Compound; System; Method; Remark; Result
amorphous oxide with a metal composition of In:Ga:Zn = 1:2:1; "Zn atom (bonded to 4 O; 3.89 Å from the defect) at interstitial H (charge -1; as H on metal; nearest metals Zn at 1.7 Å, Ga at 1.9 Å, Zn at 2.4 Å, Ga at 2.5 Å and In at 3.4 Å)"; r2SCAN; "such values missed their lab check; a learned potential made the glass; usually not the lowest form at this charge"; "⁶⁷Zn quadrupolar coupling constant C_Q 18.1 MHz; η_Q 0.80"
Si2Cl6* → SiCl2SiCl3* + Cl* over Si-terminated Mo3Si(110) in the presence of 3.0 CO per nm²; simulation cell of 1.35 nm² in the surface plane; rev-vdW-DF2; "this method missed its lab check on clean surfaces' barriers; any barrier to entering the layer is left out; DFT didn't follow the whole path"; saddle-point energy with respect to the gaseous reactant -0.61 eV